the reaction MoOCl3* → MoOCl2* + Cl* on Mo(110) precovered with 23.2 B per nm² (1.12 nm² cell) was studied in RPBE//rev-vdW-DF2, where its E_a from the adsorbed reactant equals 0.22 eV, its E_TS relative to the gas-phase reactant equals -1.37 eV and its E_TS(covered) − E_TS(clean), both relative to the gas phase equals 1.64 eV. Within r2SCAN+rVV10//rev-vdW-DF2, the reaction SiH2Br2* → SiH2Br* + Br* on Mo/Si-terminated tetragonal MoSi2(110) (remark: the same calculation in rev-vdW-DF2 missed its lab check; it probably has a faster way to split; the saddle is mainly another motion than the bond's breaking) is found to have an E_a from the adsorbed reactant of 0.21 eV and an E_TS relative to the gas-phase reactant of -1.85 eV. the SiH2I2* → SiH2I* + I* step on Si-terminated t-WSi2(112) at a CO precoverage of 9.6 nm⁻² (1.24 nm² cell) was studied in optB88-vdW//rev-vdW-DF2 (remark: the same calculation in rev-vdW-DF2 missed its lab check on clean surfaces' barriers; the surface itself rearranges; the layer rearranges into a lower form than its reference; an adsorbed state may be short-lived; the layer has a lower arrangement that the search missed; the barrier may be too high, as the path starts above the reactants' lowest state; counts from the reactant's rearranged layer; the top may be too high, as its layer is in a higher form than the reactant's; the search may have missed a lower arrangement of the layer; may include a further rebuilding of the surface; the layer is metastable; only an estimate, as no saddle converged), where its E_a from the adsorbed reactant equals 1.87 eV and its reverse barrier height, E_b,rev, from products at infinite separation on the surface equals 3.36 eV. CH3OH* → CH2OH* + H* on acac-precovered Ir(111) (1.9 acac/nm²) (1.61 nm² cell, acac: acetylacetonate) was studied in r2SCAN+rVV10//rev-vdW-DF2 (remark: the same calculation in rev-vdW-DF2 missed its lab check on clean surfaces' barriers), where its E_a from the adsorbed reactant equals 0.72 eV and its reverse barrier height, E_b,rev, from products at infinite separation on the surface equals 0.88 eV. CHNH* → CH* + NH* on Al/Ru-terminated RuAl(110) was studied in r2SCAN+rVV10//rev-vdW-DF2 (remark: the same calculation in rev-vdW-DF2 missed its lab check; the slab's lower magnetic state isn't used), where its E_a from the adsorbed reactant equals 0.81 eV. the reaction HCOOH* → HCOO* + H* on Ru(0001) precovered with 0.6 cymene per nm² (1.59 nm² cell, cymene: p-cymene) was studied in RPBE//rev-vdW-DF2, where its E_a from the adsorbed reactant equals 0.32 eV and its reverse barrier height, E_b,rev, from products at infinite separation on the surface equals 1.18 eV. the reaction Rh(hfac)(CO)2* → Rh(hfac)(CO)* + CO* on Rh(111) precovered with 2.5 CH3 per nm² (1.57 nm² cell, hfac: hexafluoroacetylacetonate) was studied in optB88-vdW//rev-vdW-DF2 (remark: the same calculation in rev-vdW-DF2 missed its lab check on clean surfaces' barriers; the search may have missed a lower arrangement of the layer), where its E_a from the adsorbed reactant equals 0.24 eV, its E_TS relative to the gas-phase reactant equals -3.43 eV and its E_TS(covered) − E_TS(clean), both relative to the gas phase equals -0.39 eV. the reaction Ni(Me-amd)2* → Ni(CH3NC(CH3)NCH2)(Me-amd)* + H* on Al/Ni-terminated NiAl(110) precovered with 21.9 Ni per nm² (1.64 nm² cell, Me-amd: N,N'-dimethylacetamidinate) was studied in r2SCAN+rVV10//rev-vdW-DF2 (remark: the same calculation in rev-vdW-DF2 missed its lab check on clean surfaces' barriers; the surface itself rearranges; may include the slab's own magnetism; the program warned about an electronic state), where its E_a from the adsorbed reactant equals 0.55 eV.